First-principles data

formula  system  theory  remark  core-level Si 2p3/2 binding-energy shift (relative to Si bonded to 3 H and Cl in gaseous SiH3Cl) [eV]
amorphous HfO2 with 6.7 OH per nm²  Si atom (bonded to 3 H and Cl, and to O of the surface) of intact adsorbed SiH3Cl, coverage 0.84 per nm²  HSE06 ΔSCF on r2SCAN+rVV10 geometries  not checked against measurements; one small patch, and a learned potential made the glass; at best metastable, as a reacted form is lower  -2.28